Computed values

Formula; Symmetry; Case; Theory; Remark; Magnetization M [μB/atom]
Nb₂VN₃; Immm, orthorhombic; pressurized to 4.5 GPa; DFT (PBEsol); -; 0.14
Co₃Pd; P6̄m2, hexagonal; lattice parameters set to Co₃Cu values; DFT (PBE); -; 1.30
VCuI₂F; P2/m, monoclinic; lattice parameters set to VCuBr₂F values; DFT (PBEsol); -; 0.58
FeBr₃ (iron tribromide); R3̄, rhombohedral; -2.4% isotropic strain within the (0001) plane; rVV10; -; 0.00
CoCuRh₄O₈; F4̄3m, cubic; -; r2SCAN meta-GGA; -; 0.29
Cd₃Mn₂Te₅; R3̄m, rhombohedral; FM spin arrangement; DFT (PBEsol); -; 0.90
Mn2Cu2GeSb; Pmm2; -; DFT (PBEsol); -; 0.89
Mn4ZnO8; C2/m; +0.8% biaxial strain in the (001) plane; DFT (PBE); -; 0.15
Fe₉CoPt₂; P2/m, monoclinic; [001], [010] shear strain component = +3.6%; DFT (PBEsol); -; 2.22
CrTi₃ZrN₅; I4mm, tetragonal; -; DFT (PBEsol); -; 0.24
Fe₇Mo; Im3̄m, cubic; -; LDA (VWN); -; 1.70
CuGaO₂ (copper(I) gallium oxide); P3m1, trigonal; -; PBE+U; -; 0.03
TiFeI₆; R3, rhombohedral; -; DFT-LDA; -; 0.50
B2 BeCo; -; -; PW91; doubtful; 0.14
Fe₃Co₅B₄; Amm2, orthorhombic; +2% [010] uniaxial strain; DFT (PBE); -; 0.91
W₂Re₂Se₇Te; P3m1, trigonal; -; PBE+D3(BJ); -; 0.07
MnFe3; C2/m; -1% biaxial strain in the (001) plane; DFT (PBE); doubtful; 0.74
Ba₃SrCo₄O₁₂; Pm, monoclinic; AFM stacking of FM (001) layers; r2SCAN meta-GGA; -; 0.00
AgCdNiF₆; P3̄1c, trigonal; -; PBE+U; -; 0.33
IrNi₂Au; Pmmm, orthorhombic; pressurized to 4.5 GPa; DFT (PBE); doubtful; 0.19
RbVCl₃; P6₃/mmc, hexagonal; -; DFT-LDA; -; 0.52
YCrO₃ (yttrium orthochromite); R3̄c, rhombohedral; -1.5% (0001) biaxial strain, out-of-plane dimension fixed; r2SCAN meta-GGA; -; 0.00
Ti₂TaNbCo₈; P3m1, trigonal; -; PBE+rVV10L; -; 0.32
Sr₂TiMnO₆; P4/mmm, tetragonal; -1.6% isotropic strain within the (001) plane; DFT (PBE); not the ground state; 0.30
MnW₂Si; Fm3̄m, cubic; -; DFT (PBE); not the ground state; 0.38
AgPrH₂; P3̄m1, trigonal; pressurized to 1.5 GPa; DFT (PBEsol); -; 0.51
VNbO4; Cmmm; +1.5% biaxial strain in the (001) plane; DFT (PBE); -; 0.29
Li₂Ti₂VO₇; P2₁/m, monoclinic; -; r2SCAN meta-GGA; -; 0.08
PtPd₄CoSi₃; Pm, monoclinic; -; DFT (PBEsol); -; 0.09
manganite (HMnO₂); -; [100], [010] shear strain component = +0.75%; DFT (PBE); -; 0.00
FeNi₂ReO₆; R3, rhombohedral; -; r2SCAN meta-GGA; -; 0.30
γ-dinickel orthosilicate; -; -; DFT (PBEsol); -; 0.57